Compound; Symmetry; Case; Theory; Remark; Result
palladium monosilicide (PdSi); Pnma, No. 62; 0.2 at.% excess Pd; r2SCAN + transition-state theory with r2SCAN vibrations; "this method missed its lab check on diffusion in compounds; a lower path may exist"; "E_a(Si, ∥ c, 300 °C) for net transport, non-tracer 1.11 eV; log10 of the mass-transport (non-tracer) diffusion coefficient of Si along the c axis in cm²/s at 100 °C -18.2; log10 of the mass-transport (non-tracer) diffusion coefficient of Si along the c axis in cm²/s at 300 °C -13.0; log10 of the mass-transport (non-tracer) diffusion coefficient of Si along the c axis in cm²/s at 400 °C -11.5; pre-exponential factor of the net-transport (non-tracer) diffusion coefficient of Si along the c axis 0.0006 cm²/s; activation volume for net-transport (non-tracer) diffusion of Si along the c axis 0.39 atomic volumes"
RhSi; Pnma; 0.2 at.% excess Si; PBEsol + transition-state theory with r2SCAN vibrations; "the same calculation in r2SCAN missed its lab check on diffusion in compounds; a lower path may exist"; "-d ln D/d(1/k_BT) at 300 °C, D being the net-transport (not tracer) diffusivity of Si along a 3.04 eV; log₁₀ of the a-axis Si diffusivity for net mass transport (not the tracer diffusivity) in cm²/s at 100 °C -43.3; log₁₀ of the a-axis Si diffusivity for net mass transport (not the tracer diffusivity) in cm²/s at 300 °C -29.0; log₁₀ of the a-axis Si diffusivity for net mass transport (not the tracer diffusivity) in cm²/s at 400 °C -25.0"
hafnium monosilicide (HfSi); Pnma, No. 62; 0.2 at.% excess Hf; r2SCAN + transition-state theory with r2SCAN vibrations; "this method missed its lab check on diffusion in compounds; a lower path may exist"; "E_a(Si, ∥ c, 300 °C) for net transport, non-tracer 3.56 eV; log10 of the mass-transport (non-tracer) diffusion coefficient of Si along the c axis in cm²/s at 100 °C -51.1; log10 of the mass-transport (non-tracer) diffusion coefficient of Si along the c axis in cm²/s at 300 °C -34.2; log10 of the mass-transport (non-tracer) diffusion coefficient of Si along the c axis in cm²/s at 400 °C -29.6; pre-exponential factor of the net-transport (non-tracer) diffusion coefficient of Si along the c axis 0.001 cm²/s; activation volume for net-transport (non-tracer) diffusion of Si along the c axis 0.68 atomic volumes"
nickel monosilicide (NiSi); Pnma, No. 62; 0.2 at.% excess Ni; RPBE + transition-state theory with r2SCAN vibrations; "the same calculation in r2SCAN missed its lab check on diffusion in compounds; a lower path may exist"; "-d ln D/d(1/k_BT) at 300 °C, D being the net-transport (not tracer) diffusivity of Si along a 1.91 eV; log₁₀ of the a-axis Si diffusivity for net mass transport (not the tracer diffusivity) in cm²/s at 100 °C -28.0; log₁₀ of the a-axis Si diffusivity for net mass transport (not the tracer diffusivity) in cm²/s at 300 °C -19.0; log₁₀ of the a-axis Si diffusivity for net mass transport (not the tracer diffusivity) in cm²/s at 400 °C -16.6"
lutetium monosilicide (LuSi); Cmcm, No. 63; 0.2 at.% excess Lu; r2SCAN + transition-state theory with r2SCAN vibrations; "this method missed its lab check on diffusion in compounds; a lower path may exist"; "E_a of the net-transport (non-tracer) diffusivity of Si along b at 300 °C 4.13 eV; log₁₀ of the b-axis Si diffusivity for net mass transport (not the tracer diffusivity) in cm²/s at 100 °C -57.3; log₁₀ of the b-axis Si diffusivity for net mass transport (not the tracer diffusivity) in cm²/s at 300 °C -37.9; log₁₀ of the b-axis Si diffusivity for net mass transport (not the tracer diffusivity) in cm²/s at 400 °C -32.5; D_0 of Si for net transport (not tracer), ∥ b 0.03 cm²/s; activation volume of the non-tracer, net-transport diffusivity of Si in the [010] direction 0.79 atomic volumes"
IrSi; Pnma; 0.2 at.% excess Si; PBEsol + transition-state theory with r2SCAN vibrations; "the same calculation in r2SCAN missed its lab check on diffusion in compounds; the perfect crystal would probably distort at 0 K; the crystal distorts easily, so it may depend on the cell; may not be converged with the cell's size; a lower path may exist"; "E_a of the net-transport (non-tracer) diffusivity of Si along b at 300 °C 1.89 eV; log₁₀ of the b-axis Si diffusivity for net mass transport (not the tracer diffusivity) in cm²/s at 100 °C -30.1; log₁₀ of the b-axis Si diffusivity for net mass transport (not the tracer diffusivity) in cm²/s at 300 °C -21.2; log₁₀ of the b-axis Si diffusivity for net mass transport (not the tracer diffusivity) in cm²/s at 400 °C -18.7"
TiSi2; Fddd; stoichiometric crystal, with a the shortest axis and c the longest; r2SCAN + transition-state theory with r2SCAN vibrations; "this method missed its lab check on diffusion in compounds; leaves out a mechanism that could be faster; a lower path may exist"; "-d ln D/d(1/k_BT) at 300 °C, D being the net-transport (not tracer) diffusivity of Si along a 2.38 eV; log₁₀ of the a-axis Si diffusivity for net mass transport (not the tracer diffusivity) in cm²/s at 100 °C -33.3; log₁₀ of the a-axis Si diffusivity for net mass transport (not the tracer diffusivity) in cm²/s at 300 °C -22.2; log₁₀ of the a-axis Si diffusivity for net mass transport (not the tracer diffusivity) in cm²/s at 400 °C -19.0; frequency factor D_0 for net Si transport along a (not the tracer value) 0.06 cm²/s; V_a of D_Si parallel to the a-axis (net-transport diffusivity, not tracer) 0.38 atomic volumes"
HfSi2; Cmcm; 0.2 at.% excess Hf; PBEsol + transition-state theory with r2SCAN vibrations; "the same calculation in r2SCAN missed its lab check on diffusion in compounds; a lower path may exist"; "-d ln D/d(1/k_BT) at 300 °C, D being the net-transport (not tracer) diffusivity of Si along a 1.30 eV; log₁₀ of the a-axis Si diffusivity for net mass transport (not the tracer diffusivity) in cm²/s at 100 °C -20.9; log₁₀ of the a-axis Si diffusivity for net mass transport (not the tracer diffusivity) in cm²/s at 300 °C -14.8; log₁₀ of the a-axis Si diffusivity for net mass transport (not the tracer diffusivity) in cm²/s at 400 °C -13.1"
pentatitanium trisilicide (Ti5Si3); P63/mcm, No. 193; stoichiometric crystal; RPBE + transition-state theory with r2SCAN vibrations; "the same calculation in r2SCAN missed its lab check on diffusion in compounds; a lower path may exist"; "E_a of Si net-transport diffusivity (not tracer) at 300 °C, ⊥ c 5.80 eV; log10 of the mass-transport (not tracer) diffusion coefficient of Si in cm²/s at 100 °C in the basal plane -76.1; log10 of the mass-transport (not tracer) diffusion coefficient of Si in cm²/s at 300 °C in the basal plane -48.8; log10 of the mass-transport (not tracer) diffusion coefficient of Si in cm²/s at 400 °C in the basal plane -41.2"
niobium disilicide (NbSi2); P6222, No. 180; 0.2 at.% excess Si; RPBE + transition-state theory with r2SCAN vibrations; "the same calculation in r2SCAN missed its lab check on diffusion in compounds; a lower path may exist"; "E_a(Si, ∥ c, 300 °C) for net transport, non-tracer 2.68 eV; log10 of the mass-transport (non-tracer) diffusion coefficient of Si along the c axis in cm²/s at 100 °C -37.8; log10 of the mass-transport (non-tracer) diffusion coefficient of Si along the c axis in cm²/s at 300 °C -25.1; log10 of the mass-transport (non-tracer) diffusion coefficient of Si along the c axis in cm²/s at 400 °C -21.6"
vanadium disilicide (VSi2); P6222, No. 180; stoichiometric crystal; r2SCAN + transition-state theory with r2SCAN vibrations; "this method missed its lab check on diffusion in compounds; leaves out a mechanism that could be faster; a lower path may exist"; "E_a(Si, ∥ c, 300 °C) for net transport, non-tracer 2.97 eV; log10 of the mass-transport (non-tracer) diffusion coefficient of Si along the c axis in cm²/s at 100 °C -41.3; log10 of the mass-transport (non-tracer) diffusion coefficient of Si along the c axis in cm²/s at 300 °C -27.2; log10 of the mass-transport (non-tracer) diffusion coefficient of Si along the c axis in cm²/s at 400 °C -23.4; pre-exponential factor of the net-transport (non-tracer) diffusion coefficient of Si along the c axis 0.08 cm²/s; activation volume for net-transport (non-tracer) diffusion of Si along the c axis 1.08 atomic volumes"